Compound; Symmetry; System; Theory; Remark; Result
Sr3Mg2Au3Sn; Amm2; (010) surface, 13.5 Å film; HSE12s; -; density of states within about 0.2 eV of the Fermi level 0.557 states/eV per atom
orthorhombic Se2Si; -; Cu substituting for Si, 1-in-12 replacement; PET-OMat-S+D3(BJ) (machine-learned potential); -; substitution energy 2.79 eV
As2HfMn; P-3m1, No. 164; P substituting for As (next to 3 Hf and 3 Mn), 1-in-16 replacement; DFT-PBEsol; -; substitution energy -0.43 eV
Cd2CuGaS4(010) slab; Cm, No. 8; d_slab = 5.8 Å; DFT (LDA); -; ionization energy 5.21 eV
HfSSe3Ti; P3m1, No. 156; Sb substituting for Se (site 6 of 6), 1-in-18 replacement; mBEEF; -; density of states within about 0.4 eV of the Fermi level 0.324 states/eV per atom
CdCu2GeSSe3; P1, No. 1; Na substituting for Cd, 1-in-5 replacement; DFT-HSE06; -; "calculated widest gap near the Fermi level 1.201 eV; calculated gap between filled and empty levels 0.000 eV"
HfTiWGe6; P2; neutral Ge vacancy (next to 5 Ge, 1 Hf, 1 Ti and 3 W), 36-atom cell; r2SCAN+SOC; -; density of states within about 0.4 eV of the Fermi level 0.351 states/eV per atom
Ga2RhSc4Zn; R-3m, No. 166; neutral Zn-site vacancy, 32-atom supercell, elemental reference states; DFT-r2SCAN; -; formation energy 1.35 eV
Ga2SSe2(010) slab; Cm, No. 8; d_slab = 11.3 Å; DFT (LDA); -; ionization energy 6.13 eV
SeZn; R3m, No. 160; neutral Se-site vacancy (site 4 of 4), Se-rich limit, 32-atom supercell; MS1; doubtful: it includes the strain energy of another functional's geometry; formation energy 3.58 eV
Au2CrPd3; P2/m, No. 10; Fe substituting for Cr, 1-in-4 replacement; DFT-HSE06; doubtful: it includes the strain energy of another functional's geometry; substitution energy -0.13 eV
Rb2K2Mg4BiSb3; I4mm; -; DFT-PBEsol; -; bulk modulus 22 GPa